[ωB97X-D3(BJ)] gaseous Hf(NEtMe), name: (ethylmethylamido)hafnium: Hirshfeld atomic charge of Hf = 0.12 e, Hirshfeld partial charge on the ethylmethylamino group = -0.12 e, Hirshfeld spin population on the Hf atom = 0.98, NEtMe spin population (Hirshfeld) = 0.02
[ωB97X-D3(BJ)] gaseous HfCl2(OEt), name: dichloro(ethoxo)hafnium: Hirshfeld atomic charge of Hf = 0.61 e, Hirshfeld charge per Cl atom = -0.23 e, Hirshfeld group charge q(OEt) = -0.15 e, Hirshfeld spin population on the Hf atom = 0.94, per-atom Cl Hirshfeld spin population = 0.02, Hirshfeld spin population on the ethoxy ligand = 0.02
[ωB97X-D3(BJ)] gaseous Hf(OMe)4⁻, doublet, anion of: tetramethoxohafnium (remark: the ion is at best metastable): Hirshfeld atomic charge of Hf = 0.50 e, minimum q_Hirshfeld among the OMe ligands = -0.39 e, highest Hirshfeld charge on a methoxy ligand = -0.38 e, Hirshfeld spin population on the Hf atom = 0.84, min Hirshfeld ρ_spin(OMe) over individual ligands = 0.04, maximum Hirshfeld spin population on a single methoxide ligand = 0.05
[ωB97X-D3(BJ)] gaseous Hf(OMe)4(NCMe), name: (acetonitrile)tetramethoxohafnium: Hirshfeld atomic charge of Hf = 0.79 e, minimum q_Hirshfeld among the OMe ligands = -0.26 e, highest Hirshfeld charge on a methoxy ligand = -0.23 e, Hirshfeld charge on the acetonitrile ligand = 0.23 e